{"compound": "Hf15SiO32", "space_group": "Im-3m, cubic", "method": "G0W0 with spin-orbit coupling", "computed band gap [eV]": 4.5}
{"compound": "SrYCuS3", "space_group": "Pnma", "method": "HSE", "computed band gap [eV]": 2.3}
{"compound": "Sb2AsS2", "space_group": "C2/m, monoclinic", "method": "QSGW", "computed band gap [eV]": 0.8}
{"compound": "Ag2K2GeS4", "space_group": "Fddd, orthorhombic", "method": "DD-r2SCANH with spin-orbit coupling", "computed band gap [eV]": 3.5}
{"compound": "CaMnC2O6", "space_group": "R-3, rhombohedral", "method": "HSE", "computed band gap [eV]": 5.5}
{"compound": "SiF4 (silicon tetrafluoride)", "space_group": "I-43m, cubic", "method": "HSE06+D3", "computed band gap [eV]": 10.3}
{"compound": "Ag4P2S7", "space_group": "C2/c, monoclinic", "method": "HSE", "computed band gap [eV]": 2.9}
{"compound": "ordered ZnSe0.25S0.75", "space_group": "I-42m, tetragonal", "method": "HSE", "computed band gap [eV]": 3.1}
{"compound": "SnMgCuAgTe4", "space_group": "I-4, tetragonal", "method": "HSE", "computed band gap [eV]": 0.9}
{"compound": "Rh16W7O48Cl", "space_group": "Fmmm, orthorhombic", "method": "HSE", "computed band gap [eV]": 0.8}
{"compound": "La2Te2S", "space_group": "Cmc2_1, orthorhombic", "method": "G0W0 with spin-orbit coupling", "computed band gap [eV]": 2.1}
{"compound": "Pd7ZnSe16O40", "space_group": "P-1, triclinic", "method": "HSE06+D3", "computed band gap [eV]": 3.1}
{"compound": "GaMg2CuSe4", "space_group": "I-42m, tetragonal", "method": "HSE06+D3", "computed band gap [eV]": 2.4}
{"compound": "W4Ta5", "space_group": "I4/mmm, tetragonal", "method": "r2SCAN+rVV10", "computed band gap [eV]": 0.0}
{"compound": "GeNbSe6", "space_group": "P-1, triclinic", "method": "r2SCAN+rVV10", "computed band gap [eV]": 0.2}
{"compound": "NbRu", "space_group": "P4/mmm", "method": "r²SCAN", "computed band gap [eV]": 0.0}